Measurements on CuO (C2/c) find an ordered moment of 0.65 μB (for Cu). copper oxide (CuO) in #9 was studied in r2SCAN+U, where its largest atomic magnetic moment equals 0.66 Bohr magnetons, its saturation magnetisation μ_0M_s equals 0.00 T and its energy gain of the FM state over the most stable alternative spin configuration equals -28 meV per magnetic atom. Within DFT (r2SCAN), cadmium iron sulfide (CdFe₂S₄) in #164 is found to have a largest atomic magnetic moment of 3.43 Bohr magnetons, a saturation magnetisation μ_0M_s of 0.00 T and an energy gain of the FM state over the most stable alternative spin configuration of -362 meV per magnetic atom. Within DFT (r2SCAN), Sr₃La₃AgCo₇O₂₁ in #146 is found to have a largest atomic magnetic moment of 2.50 Bohr magnetons, a saturation magnetisation μ_0M_s of 0.51 T, an abs((N_↑ − N_↓)/(N_↑ + N_↓)) at EF of 15 % and an energy gain of the FM state over the most stable alternative spin configuration of 25 meV per magnetic atom. beryllium oxide (BeO₆) in #122 was studied in DFT (r2SCAN), where its largest atomic magnetic moment equals 0.31 Bohr magnetons, its saturation magnetisation μ_0M_s equals 0.00 T and its energy gain of the FM state over the most stable alternative spin configuration equals -2 meV per magnetic atom. Within DFT (r2SCAN), manganese cobalt germanide (MnCoGe₂) in #31 is found to have a largest atomic magnetic moment of 2.95 Bohr magnetons, a saturation magnetisation μ_0M_s of 0.60 T and an abs((N_↑ − N_↓)/(N_↑ + N_↓)) at EF of 57 %. When NiS (P63/mmc) is measured, the ordered moment is 1.66 μB (NiAs type, for Ni, 4.2 K, neutron diffraction). α-NiS in #194 was studied in DFT (r2SCAN), where its largest atomic magnetic moment equals 1.21 Bohr magnetons, its saturation magnetisation μ_0M_s equals 0.00 T and its energy gain of the FM state over the most stable alternative spin configuration equals -271 meV per magnetic atom. Within DFT (r2SCAN), Mo₂SiO₅ in #148 is found to have a largest atomic magnetic moment of 0.63 Bohr magnetons, a saturation magnetisation μ_0M_s of 0.00 T, an abs((N_↑ − N_↓)/(N_↑ + N_↓)) at EF of 0.00 % and an energy gain of the FM state over the most stable alternative spin configuration of -5 meV per magnetic atom. Within r2SCAN+U, NiW2O6 in C2/m is found to have a largest atomic magnetic moment of 1.68 Bohr magnetons, a saturation magnetisation μ_0M_s of 0.00 T and an energy gain of the FM state over the most stable alternative spin configuration of -33 meV per magnetic atom. Within DFT (r2SCAN), FeScGaAlN₄ in #8 is found to have a largest atomic magnetic moment of 3.22 Bohr magnetons, a saturation magnetisation μ_0M_s of 0.00 T and an energy gain of the FM state over the most stable alternative spin configuration of -501 meV per magnetic atom. Within r2SCAN+rVV10, Mn₂CrSbS₆ in #8 (remark: the magnetic order is undecided) is found to have a largest atomic magnetic moment of 4.22 Bohr magnetons, a saturation magnetisation μ_0M_s of 0.63 T, an abs((N_↑ − N_↓)/(N_↑ + N_↓)) at EF of 100 % and an energy gain of the FM state over the most stable alternative spin configuration of 3 meV per magnetic atom. ScFe intermetallic in #221 was studied in DFT (r2SCAN), where its largest atomic magnetic moment equals 2.68 Bohr magnetons, its saturation magnetisation μ_0M_s equals 0.51 T and its abs((N_↑ − N_↓)/(N_↑ + N_↓)) at EF equals 64 %. MnPd8 in C2/m was studied in DFT (r2SCAN), where its largest atomic magnetic moment equals 4.18 Bohr magnetons, its saturation magnetisation μ_0M_s equals 0.58 T, its abs((N_↑ − N_↓)/(N_↑ + N_↓)) at EF equals 39 % and its energy gain of the FM state over the most stable alternative spin configuration equals 36 meV per magnetic atom. strontium titanium technetium oxide (Sr₁₆Ti₉Tc₇O₄₈) in #225 was studied in r2SCAN+U, where its largest atomic magnetic moment equals 1.55 Bohr magnetons, its saturation magnetisation μ_0M_s equals 0.04 T and its energy gain of the FM state over the most stable alternative spin configuration equals -104 meV per magnetic atom. CaTaWC in P63mc was studied in DFT (r2SCAN), where its largest atomic magnetic moment equals 0.25 Bohr magnetons, its saturation magnetisation μ_0M_s equals 0.19 T and its abs((N_↑ − N_↓)/(N_↑ + N_↓)) at EF equals 1 %. cobalt nickel germanide (CoNi₂Ge₂) in #15 was studied in DFT (r2SCAN), where its largest atomic magnetic moment equals 0.97 Bohr magnetons, its saturation magnetisation μ_0M_s equals 0.00 T, its abs((N_↑ − N_↓)/(N_↑ + N_↓)) at EF equals 0.00 % and its energy gain of the FM state over the most stable alternative spin configuration equals -9 meV per magnetic atom. Within r2SCAN+U, Mn₂AlO₂F₃ in #2 is found to have a largest atomic magnetic moment of 4.26 Bohr magnetons, a saturation magnetisation μ_0M_s of 0.00 T and an energy gain of the FM state over the most stable alternative spin configuration of -17 meV per magnetic atom. lanthanum hafnium nitride (La₃Hf₄N₃) in #143 was studied in DFT (r2SCAN), where its largest atomic magnetic moment equals 0.23 Bohr magnetons, its saturation magnetisation μ_0M_s equals 0.00 T, its abs((N_↑ − N_↓)/(N_↑ + N_↓)) at EF equals 0.00 % and its energy gain of the FM state over the most stable alternative spin configuration equals -56 meV per magnetic atom. Within hybrid DFT (HSE06), BaSrAlRuO6 in F-43m is found to have a largest atomic magnetic moment of 1.58 Bohr magnetons, a saturation magnetisation μ_0M_s of 0.00 T and an energy gain of the FM state over the most stable alternative spin configuration of -43 meV per magnetic atom. Within DFT (r2SCAN), La₂Be₂GeSi in #187 is found to have a largest atomic magnetic moment of 0.20 Bohr magnetons, a saturation magnetisation μ_0M_s of 0.13 T and an abs((N_↑ − N_↓)/(N_↑ + N_↓)) at EF of 33 %. Within r2SCAN+U, LiVP₂O₇ in #5 (remark: the magnetic order is undecided) is found to have a largest atomic magnetic moment of 1.55 Bohr magnetons, a saturation magnetisation μ_0M_s of 0.20 T and an energy gain of the FM state over the most stable alternative spin configuration of 0.0 meV per magnetic atom. MnAgAl2 in P4/mmm was studied in DFT (r2SCAN), where its largest atomic magnetic moment equals 3.12 Bohr magnetons, its saturation magnetisation μ_0M_s equals 0.00 T, its abs((N_↑ − N_↓)/(N_↑ + N_↓)) at EF equals 0.00 % and its energy gain of the FM state over the most stable alternative spin configuration equals -25 meV per magnetic atom. Within r2SCAN+rVV10, potassium aluminum iridium oxide (KAl₂IrO₆) in #149 (remark: the magnetic order is undecided) is found to have a largest atomic magnetic moment of 0.86 Bohr magnetons, a saturation magnetisation μ_0M_s of 0.17 T and an energy gain of the FM state over the most stable alternative spin configuration of 1 meV per magnetic atom. TiMn2Rh in P4/mmm was studied in DFT (r2SCAN), where its largest atomic magnetic moment equals 4.13 Bohr magnetons, its saturation magnetisation μ_0M_s equals 0.14 T, its abs((N_↑ − N_↓)/(N_↑ + N_↓)) at EF equals 11 % and its energy gain of the FM state over the most stable alternative spin configuration equals -209 meV per magnetic atom. bismuth ruthenium oxide (BiRuO₅) in #2 was studied in r2SCAN+rVV10, where its largest atomic magnetic moment equals 1.32 Bohr magnetons, its saturation magnetisation μ_0M_s equals 0.00 T and its energy gain of the FM state over the most stable alternative spin configuration equals -211 meV per magnetic atom. Within r2SCAN+U, Co2Fe6VO8(PO4)3 in Pm is found to have a largest atomic magnetic moment of 3.91 Bohr magnetons, a saturation magnetisation μ_0M_s of 0.06 T and an energy gain of the FM state over the most stable alternative spin configuration of -79 meV per magnetic atom. CoRu₃ intermetallic in #187 was studied in DFT (r2SCAN), where its largest atomic magnetic moment equals 1.82 Bohr magnetons, its saturation magnetisation μ_0M_s equals 0.37 T, its abs((N_↑ − N_↓)/(N_↑ + N_↓)) at EF equals 15 % and its energy gain of the FM state over the most stable alternative spin configuration equals 22 meV per magnetic atom. WMoO5 in P21 was studied in r2SCAN+rVV10, where its largest atomic magnetic moment equals 0.23 Bohr magnetons, its saturation magnetisation μ_0M_s equals 0.00 T and its abs((N_↑ − N_↓)/(N_↑ + N_↓)) at EF equals 0.00 %. Within r2SCAN+rVV10, NiAs₂S₄ in #14 is found to have a largest atomic magnetic moment of 0.45 Bohr magnetons, a saturation magnetisation μ_0M_s of 0.00 T, an abs((N_↑ − N_↓)/(N_↑ + N_↓)) at EF of 0.00 % and an energy gain of the FM state over the most stable alternative spin configuration of -7.7 meV per magnetic atom. Ir₂O₂F₃ in #44 was studied in DFT (r2SCAN) (remark: the magnetic order is undecided), where its largest atomic magnetic moment equals 0.22 Bohr magnetons, its saturation magnetisation μ_0M_s equals 0.14 T, its abs((N_↑ − N_↓)/(N_↑ + N_↓)) at EF equals 70 % and its energy gain of the FM state over the most stable alternative spin configuration equals 1.3 meV per magnetic atom. Within r2SCAN+U+rVV10, BiMnF6 in P21/m (remark: the magnetic order is undecided) is found to have a largest atomic magnetic moment of 3.25 Bohr magnetons, a saturation magnetisation μ_0M_s of 0.45 T and an energy gain of the FM state over the most stable alternative spin configuration of 0.0 meV per magnetic atom. In experiments on BiFeO3 (R3c), the ordered moment is 3.75 μB (R3c, for Fe). In experiments on BiFeO3 (R3c), the saturation magnetisation is 0.01488 T (film, 298 K, weak ferromagnetism, maximum field 2387 kA/m). rhombohedral BiFeO₃ was studied in r2SCAN+rVV10, where its largest atomic magnetic moment equals 3.74 Bohr magnetons, its saturation magnetisation μ_0M_s equals 0.00 T and its energy gain of the FM state over the most stable alternative spin configuration equals -293 meV per magnetic atom. Within r2SCAN+rVV10, FeCrTe5 in P21/c is found to have a largest atomic magnetic moment of 3.18 Bohr magnetons, a saturation magnetisation μ_0M_s of 0.00 T, an abs((N_↑ − N_↓)/(N_↑ + N_↓)) at EF of 0.00 % and an energy gain of the FM state over the most stable alternative spin configuration of -32.2 meV per magnetic atom.